* H2CdF4 [C2/m, no. 12], at 7.5 GPa: DFT (LDA) electron effective mass 0.46 m_0